Calculated properties

- In3Ga2P2Bi3 (#5): PET-MAD-S 1.6 (machine-learned potential) bulk modulus 45 GPa